BaCuInS3 (space group Cmcm); DFT-r2SCAN; net magnetization 0.00 μ_B/atom
Cu₉Si (space group No. 65); DFT-r2SCAN; net magnetization 0.00 μ_B/atom
Pb₃SiO₅ (space group No. 4); DFT-HSE06; net magnetization 0.00 μ_B/atom
orthorhombic PdSe2 (space group Pbca); DFT-r2SCAN; net magnetization 0.00 μ_B/atom
Sc₉Al₃O₂ (space group No. 164); r2SCAN+rVV10; net magnetization 0.26 μ_B/atom
Ca4TiN4 (space group P-1); r2SCANh; net magnetization 0.00 μ_B/atom
Ra6VO8 (space group Fm-3m); DFT-r2SCAN; net magnetization 0.00 μ_B/atom
LaTh₃S₄ (space group No. 12); DFT-r2SCAN; net magnetization 0.00 μ_B/atom
KCo₂Si₂ (space group No. 139); DFT-r2SCAN; net magnetization 0.00 μ_B/atom
Hf₂TiN (space group No. 71); DFT-PBEsol; net magnetization 0.00 μ_B/atom
K2SrTa2O7 (space group I4/mmm); DFT-r2SCAN; net magnetization 0.00 μ_B/atom
LuBi₈In₃Nb₄O₂₈ (space group No. 10); DFT-HSE06; net magnetization 0.00 μ_B/atom
ZnAlAsSe (space group No. 160); DFT-r2SCAN; net magnetization 0.00 μ_B/atom
carlfriesite (CaTe₃O₈); DFT-HSE06; net magnetization 0.00 μ_B/atom
Sr3Al2O6 (space group R3); DFT-r2SCAN; net magnetization 0.00 μ_B/atom
Ag₂CuSbTe₄ (space group No. 121); r2SCAN+rVV10; net magnetization 0.00 μ_B/atom
EuGd2BeO5 (space group Pnma); DFT-r2SCAN (remark: the magnetic order is undecided); net magnetization 0.79 μ_B/atom
PtN₂ (space group No. 205); DFT-r2SCAN; net magnetization 0.00 μ_B/atom
PbCu2CdSe3S (space group Cm); DFT-r2SCAN; net magnetization 0.00 μ_B/atom
Pd₅SnSe₂ (space group No. 139); DFT-r2SCAN; net magnetization 0.00 μ_B/atom
CeIr3 (space group R-3m); DFT-r2SCAN (remark: the magnetic order is undecided); net magnetization 0.02 μ_B/atom
Cu5Ge2S7 (space group C2); DFT-HSE06; net magnetization 0.00 μ_B/atom
Sc₄GaS₃ (space group No. 139); r2SCAN+rVV10; net magnetization 0.00 μ_B/atom
La₂SnAs (space group No. 166); r2SCAN+rVV10; net magnetization 0.00 μ_B/atom
CuHg2AlTe4 (space group Pmn21); r2SCAN+rVV10; net magnetization 0.00 μ_B/atom
HfSe2 (space group Fd-3m); DFT-r2SCAN; net magnetization 0.00 μ_B/atom
CaPdSn₂ (space group No. 63); DFT-r2SCAN; net magnetization 0.00 μ_B/atom
ordered Ag₂GaBTe₀.₁₂₅Se₃.₈₇₅ (space group No. 1); DFT-HSE06; net magnetization 0.00 μ_B/atom
RaTi₂O₅ (space group No. 62); DFT-HSE06; net magnetization 0.00 μ_B/atom
Y₄Fe₃Al₁₆ (space group No. 6); DFT-r2SCAN; net magnetization 0.00 μ_B/atom
brownmillerite Sr₂In₂O₅ (space group No. 46); r2SCANh; net magnetization 0.00 μ_B/atom
NaNd₅Se₈ (space group No. 82); r2SCAN+rVV10 (remark: 4f moments left out); net magnetization 0.00 μ_B/atom